We ran DFT (r2SCAN) on the Σ53 (6-41)[11-2] symmetric tilt grain boundary in bcc W and found that its shortest W-W distance is 2.43 Å.